Computed values

| crystal | system | functional | remark | Hf 4f7/2 core ionization energy (relative to the vacuum level of the surface with no adsorbate, calibrated using one experimental peak) [eV] |
|---|---|---|---|---|
| amorphous HfO2 surface with OH at an areal density of 6.7 nm⁻² | surface Hf atom (bonded to 6 O, and to N of the adsorbate; 3.2 Å below the adsorbate-free surface's top heavy atom) beside intact adsorbed SiH3(NEt2), areal coverage of 0.84 per square nanometer | HSE06 ΔSCF on r2SCAN+rVV10 geometries | its lab check passed, but had no case like this; one small patch, and a learned potential made the glass; its calibration, in a metal, may not carry over; less sure for a transition metal in a compound | 20.84 |